Computed values

a calculation of effective masses (r²SCAN on HSE06's structure, without spin-orbit coupling) predicts that β-mercury tetraborate has a VB1–VB2 splitting at the VBM of 0.00 eV.
a calculation of effective masses (r²SCAN on HSE06's structure, without spin-orbit coupling) gives Mg$_3$HgS$_4$ in P$\bar{4}$3m, #215 a VB1–VB2 splitting at the VBM of 0.00 eV.
a calculation of effective masses (r²SCAN on HSE06's structure, without spin-orbit coupling) predicts that wurtzite-derived cadmium germanium nitride has a VB1–VB2 splitting at the VBM of 0.00 eV.
r2SCAN meta-GGA predicts that RbAgBi$_2$O$_4$ in C2/m, #12 has a VB1–VB2 splitting at the VBM of 1.17 eV.
r2SCAN meta-GGA gives Bi$_2$TeS$_2$ in R3m, #160 a VB1–VB2 splitting at the VBM of 0.61 eV.
a calculation of effective masses (r²SCAN on HSE06's structure, without spin-orbit coupling) gives CaB4O7 in Pmn21 a VB1–VB2 splitting at the VBM of 0.00 eV.
a calculation of effective masses (r²SCAN on HSE06's structure, without spin-orbit coupling) predicts that CuIn$_2$PS$_2$ in I$\bar{4}$m2, #119 has a VB1–VB2 splitting at the VBM of 0.02 eV.
a calculation of effective masses (r²SCAN on HSE06's structure, without spin-orbit coupling) gives MgGa$_2$GeN$_4$ in I$\bar{4}$2m, #121 a VB1–VB2 splitting at the VBM of 0.06 eV.
a calculation of effective masses (r²SCAN on HSE06's structure, without spin-orbit coupling) predicts that GaGeO$_3$ in P$\bar{3}$1m, #162 has a VB1–VB2 splitting at the VBM of 1.01 eV.
a calculation of effective masses (r²SCAN on HSE06's structure, without spin-orbit coupling) gives Li2BeSiO4 in Pc a VB1–VB2 splitting at the VBM of 0.08 eV.